{"formula": "NiV2", "sg": "Fm-3m", "xc": "LAK", "density of states within about 0.4 eV of the Fermi level [states/eV per atom]": 1.594}
{"formula": "ZrTiMo2N4", "sg": "Pmm2", "case": "1/1 SL", "xc": "PET-MAD-S 1.6 (machine-learned potential)", "energy of formation [eV/atom]": -1.10}
{"formula": "Zr2SO", "sg": "P-6m2", "xc": "MACE-MPA-0+D3(BJ) (machine-learned potential)", "shear modulus (Hill average) [GPa]": 27.03, "Young's modulus (Hill average) [GPa]": 75.97, "elastic constant C11 [GPa]": 198.2, "elastic constant C12 [GPa]": 78.75, "elastic constant C13 [GPa]": 92.00, "elastic constant C33 [GPa]": 312.5}
{"formula": "Cd4TeSSe2", "sg": "Cm", "case": "1/1 SL", "xc": "DFT (PBE)", "density of states within about 0.4 eV of the Fermi level [states/eV per atom]": 0.154}
{"formula": "WSTe", "case": "sheet", "xc": "DFT (r2SCAN)", "remark": "doubtful: it includes the strain energy of another functional's geometry", "energy of formation [eV/atom]": -0.40}
{"formula": "Fe2MnNiB4", "sg": "Pm", "case": "1/1 SL", "xc": "DFT (PBEsol)", "energy of formation [eV/atom]": -0.43}
{"formula": "FeCoPdPtB4", "sg": "P1", "case": "2/2 SL", "xc": "SevenNet-0 (machine-learned potential)", "remark": "doubtful: it relaxed to a cell whose proportions differ from the given one's by over 8%", "volume [Å³/atom]": 9.6}
{"formula": "TiCrNi2Sb2", "sg": "R3m", "xc": "SevenNet-l3i5 (machine-learned potential)", "elastic constant C44 [GPa]": 51.82, "highest zone-centre vibration of the computed cell [cm⁻¹]": 225.3}
{"formula": "YFeNi3Pt", "sg": "P-6m2", "xc": "DFT (PBEsol)", "volume [Å³/atom]": 14.3}
{"formula": "Ta4MoWCo2", "sg": "P4/nmm", "case": "2/2 SL", "xc": "DFT (PBE)", "net moment [μB/atom]": 0.26}
{"formula": "InGaSeTe", "case": "two-dimensional crystal, parallel-stacked bilayer, Se on top of Te", "xc": "PBE+D3(BJ)", "remark": "doubtful", "electron affinity [eV]": 4.49}
{"formula": "AsSbSe2Te", "case": "two-dimensional crystal, double layer, interlayer rotation 180°, Se–Se eclipsed across the interface", "xc": "DFT (r2SCAN)", "calculated band gap [eV]": 0.56}
{"formula": "magnesium diiodide", "case": "two-dimensional crystal, parallel-stacked bilayer with I directly above non-interfacial I", "xc": "r2SCAN+D3(BJ)", "ionization energy [eV]": 6.66}
{"formula": "PtNiSiGe", "sg": "P2_1", "case": "2/2 SL", "xc": "DFT (r2SCAN)", "remark": "doubtful: it includes the strain energy of another functional's geometry", "energy of formation [eV/atom]": -0.45}
{"formula": "TiPtSe2Te2", "sg": "P3m1", "case": "1/1 SL", "xc": "PET-MAD-S 1.6 (machine-learned potential)", "energy of formation [eV/atom]": -0.74}
{"formula": "BiSbSe2Te", "case": "two-dimensional crystal, double layer, interlayer rotation 180°, Se–Se eclipsed across the interface", "xc": "PBEsol+D3", "remark": "doubtful: it includes the strain energy of another functional's geometry", "binding energy of the two layers [J/m²]": 0.213}